Calculated properties

We ran LAK on r2SCAN geometries on an O atom (bonded to 2 Ga and 1 Zn; 3.54 Å from the defect) at interstitial H (charge -1; as H on metal; nearest metals Ga at 1.7 Å, Zn at 1.9 Å, Ga at 2.5 Å, Ga at 2.6 Å and Ga at 3.2 Å) in non-crystalline In–Ga–Zn oxide with [In]:[Ga]:[Zn] = 1:4:1 (remark: such values missed their lab check; a learned potential made the glass; usually not the lowest form at this charge) and found that its ¹⁷O quadrupolar coupling constant C_Q is 4.47 MHz. We ran r2SCAN on an O atom (bonded to 2 In and 1 Ga at 1.89 to 2.18 Å) in non-crystalline In-Ga oxide of metal composition In:Ga = 2:1 (defect-free quenched configuration #7) (remark: such values missed their lab check; a learned potential made the glass) and found that its ¹⁷O quadrupolar coupling constant C_Q is 3.40 MHz and its electric field gradient asymmetry parameter is 0.20. When an O atom (bonded to 3 Ga; 3.50 Å from the defect) at an O vacancy (charge +2; the missing O was bonded to 3 Ga; nearest metals Ga at 1.9 Å, Ga at 2.2 Å, Ga at 2.8 Å, Ga at 3.0 Å and Ga at 3.3 Å) in non-crystalline In-Ga oxide of metal composition In:Ga = 1:5 is calculated with HSE06 on r2SCAN geometries (remark: such values missed their lab check; a learned potential made the glass; includes a lasting rearrangement of the glass), the ¹⁷O quadrupolar coupling constant C_Q is 6.17 MHz. We ran r2SCAN on an O atom (bonded to 2 In and 1 Ga; 3.99 Å from the defect) at an O vacancy holding one H (charge +1; as H on metal; the missing O was bonded to 2 In and 1 Zn; nearest metals In at 2.0 Å, Zn at 2.1 Å, In at 2.1 Å, Zn at 2.9 Å and Ga at 3.6 Å) in non-crystalline In–Ga–Zn oxide with [In]:[Ga]:[Zn] = 2:1:2 (remark: such values missed their lab check; a learned potential made the glass) and found that its ¹⁷O quadrupolar coupling constant C_Q is 4.25 MHz and its electric field gradient asymmetry parameter is 0.62. When an O atom (bonded to 2 In and 1 Ga; 2.82 Å from the defect) at interstitial H (charge +1; as a hydroxyl; nearest metals Ga at 2.3 Å, In at 2.6 Å, In at 2.7 Å, In at 2.9 Å and In at 2.9 Å) in non-crystalline In–Ga–Zn oxide with [In]:[Ga]:[Zn] = 2:3:1 is calculated with HSE06 on r2SCAN geometries (remark: such values missed their lab check; a learned potential made the glass), the ¹⁷O quadrupolar coupling constant C_Q is 5.52 MHz. We ran LAK on r2SCAN geometries on an O atom (bonded to 3 In; 3.08 Å from the defect) at an O vacancy with one H 3.3 Å away (charge -1; as H on metal; the missing O was bonded to 3 In; the metals nearest to the vacant site are In at 1.4 Å, In at 1.9 Å, In at 2.3 Å, In at 3.1 Å and In at 3.8 Å) in amorphous-phase In₂O₃ (remark: such values missed their lab check; a learned potential made the glass; metals trap two of the electrons, and in HSE06 such forms are almost never as stable as charge +1) and found that its ¹⁷O quadrupolar coupling constant C_Q is 3.38 MHz. We ran HSE06 on r2SCAN geometries on an O atom (bonded to 3 In and 1 Ga; 2.82 Å from the defect) at an O vacancy (charge +2; the missing O was bonded to 4 In; nearest metals In at 2.3 Å, In at 2.4 Å, In at 2.6 Å, In at 2.7 Å and Ga at 3.3 Å) in non-crystalline In–Ga–Zn oxide with [In]:[Ga]:[Zn] = 3:2:1 (remark: such values missed their lab check; a learned potential made the glass; the structure isn't a minimum in HSE06) and found that its ¹⁷O quadrupolar coupling constant C_Q is 2.17 MHz. When an O atom (bonded to 3 Ga at 1.84 to 1.97 Å) in non-crystalline Ga-Zn oxide of metal composition Ga:Zn = 5:1 (defect-free quenched configuration #7) is calculated with r2SCAN (remark: such values missed their lab check; a learned potential made the glass), the ¹⁷O quadrupolar coupling constant C_Q is 5.97 MHz and the electric field gradient asymmetry parameter is 0.05. When an O atom (bonded to 3 In at 2.06 to 2.13 Å) in non-crystalline In-Zn oxide of metal composition In:Zn = 5:1 (defect-free quenched configuration #7) is calculated with r2SCAN (remark: such values missed their lab check; a learned potential made the glass), the ¹⁷O quadrupolar coupling constant C_Q is 4.88 MHz and the electric field gradient asymmetry parameter is 0.62. We ran HSE06 on r2SCAN geometries on an O atom (bonded to 1 Ga and 2 Zn; 3.27 Å from the defect) at an O vacancy with one H 2.1 Å away (charge -1; as H on metal; the missing O was bonded to 1 In, 1 Ga and 1 Zn; the metals nearest to the vacant site are Zn at 1.5 Å, Ga at 1.6 Å, In at 2.4 Å, Ga at 3.1 Å and Zn at 3.3 Å) in amorphous In-Ga-Zn oxide (In:Ga:Zn = 1:3:2) (remark: such values missed their lab check; a learned potential made the glass; the structure isn't a minimum in HSE06; metals trap two of the electrons, and in HSE06 such forms are almost never as stable as charge +1; the sign means little, as η is near 1) and found that its ¹⁷O quadrupolar coupling constant C_Q is -3.70 MHz. We ran r2SCAN on an O atom (bonded to 3 Zn at 1.84 to 1.87 Å) in amorphous Ga-Zn oxide (Ga:Zn = 1:2) (defect-free, quenched sample 3) (remark: such values missed their lab check; a learned potential made the glass) and found that its ¹⁷O quadrupolar coupling constant C_Q is 4.87 MHz and its electric field gradient asymmetry parameter is 0.29. We ran LAK on r2SCAN geometries on an O atom (bonded to 2 Ga and 2 Zn; to 2 Ga and 1 Zn without the defect; 3.01 Å from the defect) at an O vacancy (charge 0; the missing O was bonded to 2 In and 1 Ga; nearest metals Ga at 1.5 Å, In at 1.7 Å, In at 2.2 Å, Ga at 3.3 Å and Ga at 3.5 Å) in non-crystalline In–Ga–Zn oxide with [In]:[Ga]:[Zn] = 1:1:2 (remark: such values missed their lab check; a learned potential made the glass) and found that its ¹⁷O quadrupolar coupling constant C_Q is 2.94 MHz. We ran LAK on r2SCAN geometries on an O atom (bonded to 4 In; 2.83 Å from the defect) at an O vacancy (charge 0; the missing O was bonded to 3 In and 1 Ga; nearest metals In at 1.8 Å, In at 2.0 Å, Ga at 2.1 Å, In at 2.7 Å and Ga at 3.7 Å) in amorphous In-Ga oxide (In:Ga = 3:1) (remark: such values missed their lab check; a learned potential made the glass; it may ionize in a larger cell) and found that its ¹⁷O quadrupolar coupling constant C_Q is 2.61 MHz. We ran r2SCAN on an O atom (neighbours In at 2.07 Å (which has 5 O), In at 2.21 Å (5 O), In at 2.26 Å (6 O), In at 2.28 Å (6 O); 2.63 Å from the defect) at interstitial H (charge -1; as H on metal; nearest metals In at 1.8 Å, In at 1.9 Å, Zn at 2.9 Å, In at 3.0 Å and In at 3.2 Å) in non-crystalline In-Zn oxide of metal composition In:Zn = 2:1 (remark: such values missed their lab check; a learned potential made the glass; usually not the lowest form at this charge) and found that its ¹⁷O quadrupolar coupling constant C_Q is 3.47 MHz and its electric field gradient asymmetry parameter is 0.58. We ran HSE06 on r2SCAN geometries on an O atom (bonded to 3 Ga and 1 Zn; to 2 Ga and 1 Zn without the defect; 3.58 Å from the defect) at an O vacancy (charge +2; the missing O was bonded to 2 Ga and 2 Zn; nearest metals Ga at 1.9 Å, Zn at 2.2 Å, Zn at 2.3 Å, Ga at 3.3 Å and Zn at 3.6 Å) in amorphous Ga-Zn oxide (Ga:Zn = 1:1) (remark: such values missed their lab check; a learned potential made the glass; includes a lasting rearrangement of the glass) and found that its ¹⁷O quadrupolar coupling constant C_Q is -1.06 MHz. We ran HSE06 on r2SCAN geometries on an O atom (bonded to 1 In and 2 Ga at 1.83 to 2.02 Å) in amorphous In-Ga oxide (In:Ga = 1:1) (defect-free, quenched sample 7) (remark: such values missed their lab check; a learned potential made the glass) and found that its ¹⁷O quadrupolar coupling constant C_Q is 5.47 MHz.